Simulation summary

With DFT-r2SCAN, we obtain for Ti3SnC (Cmcm) a formation enthalpy of -0.71 eV per atom. Calculations on L21 LaAg₂In with DFT-r2SCAN yield a formation enthalpy of -0.40 eV per atom. With r2SCAN+rVV10, we obtain for Hg₃CdTe₄ (P4̄3m) a formation enthalpy of -0.25 eV per atom. Calculations on HfAu₃ (Pmmn) with DFT-r2SCAN yield a formation enthalpy of -0.51 eV per atom. Calculations on Cd₈Si₈Sb₁₅S (C2) with DFT-r2SCAN yield a formation enthalpy of 0.01 eV per atom. Calculations on Cu₂ZnSiTe₂S₂ (Fmm2) with r2SCAN+rVV10 yield a formation enthalpy of -0.37 eV per atom. With DFT-r2SCAN, we obtain for LiHf₂N₃ (Immm) a formation enthalpy of -1.78 eV per atom. With rev-vdW-DF2, we obtain for Ta₃NbSe₂ (P4mm) a formation enthalpy of -0.49 eV per atom. With DFT-r2SCAN, we obtain for La₂RhAl₄Ge₂ (I4/mmm) a formation enthalpy of -0.82 eV per atom. With r2SCAN+rVV10, we obtain for LaBiOS2 (P21/m) a formation enthalpy of -1.98 eV per atom. Calculations on TbMoB₄ (Pbam) with DFT-HSE06 yield a formation enthalpy of -0.69 eV per atom. Calculations on Rb₂SnTeSe₂ (C2/m) with HSE06+D3 yield a formation enthalpy of -0.96 eV per atom.